| Compound | Space group | System | Functional | Remark | Result | observed |
|---|---|---|---|---|---|---|
| cesium strontium bromide | Pnma | (101) surface | DFT (r2SCAN) | - | surface energy σ 0.20 J m-2 | - |
| NiO5SiTi | P21/c | - | r²SCAN+U | - | maximum local magnetic moment 1.65 μB; μ_0M_s 0.00 T; energy gain of the FM state over the most stable alternative spin configuration -2 meV per magnetic atom | - |
| potassium hexafluorotitanate(IV) | P-3m1 | - | r²SCAN+U | - | ΔHf -3.51 eV per atom | - |
| LiScRhBi | F-43m | - | DFT (r2SCAN) | - | ρ_calc 8.64 g/cm³; energy relative to the most stable decomposition products 75 meV/atom; atomization energy per atom 4.04 eV per atom | - |
| B3Be6Sc2Si3Zr4 | P-62m | - | DFT (r2SCAN) | - | magnetization M 0.00 μ_B/atom | - |
| NiCr2O4 | Imma | - | r²SCAN+U | the magnetic order is undecided | μ_0M_s 0.00 T; energy gain of the FM state over the most stable alternative spin configuration -50 meV per magnetic atom | NiCr2O4 (phase not stated): saturation moment per atom 0.043 μB (4.2 K, at 7400 Oe, saturation magnetisation) |
| Cu2PtTi | Pm | - | DFT (r2SCAN) | - | magnetization M 0.00 μ_B/atom | - |
| Ir5Os2Re2Ru3 | Pm | - | DFT (r2SCAN) | - | mean atomic volume 14.0 A^3/atom | - |
| Pt3Se2 | C2/m | - | the learned potential PET-MAD, at its own relaxed structure and not DFT's | - | volume V after geometry optimisation with a machine-learned force field 18.08 A^3/atom; ML-potential energy of formation for structures optimised with the same potential -0.132 eV per atom; formation energy with respect to competing phases, with relaxations and energies from the same ML interatomic potential 204 meV/atom | - |
| AlCu3O6 | P2/m | - | DFT (r2SCAN) | - | ρ_calc 5.37 g/cm³; energy relative to the most stable decomposition products 66 meV/atom; atomization energy per atom 4.46 eV per atom; DOS at the Fermi level 0.35 per eV per atom | - |
| BaPdSn | P21/c | - | DFT (r2SCAN) | - | ρ_calc 6.85 g/cm³; energy relative to the most stable decomposition products -46 meV/atom; atomization energy per atom 3.95 eV per atom; DOS at the Fermi level 0.23 per eV per atom | - |
| AgBr4F24NaNb4 | P-1 | - | rev-vdW-DF2 | - | ρ_calc 3.55 g/cm³; energy relative to the most stable decomposition products 32 meV/atom | - |
| AlCu3Ti2 | P63/mmc | (10-11) surface | DFT (r2SCAN) | - | surface energy σ 2.04 J m-2 | - |
| NiS4W | Ibam | - | r²SCAN+rVV10 | - | theoretical bandgap energy 1.16 eV | - |
| copper disulphide | P2/m | (100) surface | r²SCAN+rVV10 | - | surface energy σ 0.40 J m-2 | - |
| Cd2Cu2O5 | R-3m | - | DFT (r2SCAN) | the magnetic order is undecided | magnetization M 0.06 μ_B/atom | - |
| MgPd2V4 | I4/mmm | - | r²SCAN+rVV10 | - | shear elastic modulus 54 GPa; modulus of elasticity 145 GPa | - |
| Ni3CoFeRuO8 | R3m | - | r²SCAN+U | - | ΔHf -1.33 eV per atom | - |
| bismuth orthoborate | P6322 | - | r²SCAN+rVV10 | - | magnetization M 0.00 μ_B/atom | - |
| Fe3S3SeV | Cc | - | r²SCAN+D4 | - | ρ_calc 5.29 g/cm³; energy relative to the most stable decomposition products 75 meV/atom | - |
| Al2BrRhSe4 | P21/c | no spin | r²SCAN+rVV10 | - | ΔHf -0.79 eV per atom | - |
| IOPbTl | C2/m | - | r²SCAN+rVV10 | - | ΔHf -0.99 eV per atom | - |
| lanthanum orthophosphate | P213 | - | DFT (r2SCAN) | - | magnetization M 0.00 μ_B/atom | - |
| Fe3PtN | Pm-3m | (100) surface | DFT (r2SCAN) | - | surface energy σ 1.78 J m-2 | - |
| Mn2Te5Y2 | Immm | - | r²SCAN+rVV10 | - | mean atomic volume 32.4 A^3/atom | - |
| Hf3MgMo | P4/nmm | - | DFT (r2SCAN) | - | ρ_calc 10.46 g/cm³; energy relative to the most stable decomposition products 82 meV/atom; atomization energy per atom 5.26 eV per atom; DOS at the Fermi level 0.98 per eV per atom | - |
| Ag2AlBO4 | P21/c | - | DFT (r2SCAN) | - | theoretical lowest direct bandgap 1.33 eV | - |
| Li2BaSiO4 | P63cm | - | hybrid DFT (HSE06) | - | theoretical lowest direct bandgap 6.31 eV | - |
| F3InTa | R-3 | - | DFT (r2SCAN) | - | mean atomic volume 17.3 A^3/atom | - |
| La3Mn2N4P | P4/mmm | - | DFT (r2SCAN) | - | magnetization M 0.00 μ_B/atom | - |
| Ag2MnCl5 | P1 | - | hybrid DFT (HSE06) | - | ΔHf -0.90 eV per atom | - |
| N6Sc2Ti3 | C2/m | - | DFT (r2SCAN) | - | magnetization M 0.00 μ_B/atom | - |